DFT results

Q: What does PBE give for Li6NBr3 in Fm-3m?
A: The formation energy per atom is -1.05 eV/atom.

Task: estimate the r2SCAN result for tetragonal strontium manganese bismuth oxide (Sr5MnBi3O) in P4/nmm, no. 129.
Answer: formation energy per atom -1.32 eV/atom

Task: estimate the r2SCAN+rVV10 result for orthorhombic lithium chromium sulfide (LiCrS2) in Pnnm, no. 58.
Answer: formation energy per atom -1.21 eV/atom

Q: What does PBE give for L10 PdNi?
A: The formation energy per atom is 0.03 eV/atom.

Q: What does r2SCAN give for SnGe2P4 in I-4?
A: The formation energy per atom is 0.03 eV/atom.

When HgI (I4/mmm) is measured, the formation enthalpy is -121.3 kJ/mol for Hg2I2 (298 K).
Task: estimate the vdW-DF3-opt2 result for moschelite (mercurous iodide).
Answer: formation energy per atom -0.23 eV/atom

Q: What does r2SCAN+rVV10 give for trigonal SnLiTeI in P3m1, no. 156?
A: The formation energy per atom is -0.79 eV/atom.

Q: What does r2SCAN+rVV10 give for tetragonal rubidium mercury oxide (Rb2HgO2) in P4_2/mcm, no. 132?
A: The formation energy per atom is -1.08 eV/atom.

Q: What does r2SCAN give for trigonal V2KHO2 in P-3m1, no. 164?
A: The formation energy per atom is -1.54 eV/atom.

Task: estimate the PBE result for hexagonal intermetallic Ta2Ni in P6_222, no. 180.
Answer: formation energy per atom -0.23 eV/atom

Task: estimate the r2SCAN+rVV10 result for tetragonal potassium iron selenide (KFeSe2) in I-42d, no. 122.
Answer: formation energy per atom -0.83 eV/atom

Task: estimate the r2SCAN result for BiPtTe in P3m1.
Answer: formation energy per atom -0.36 eV/atom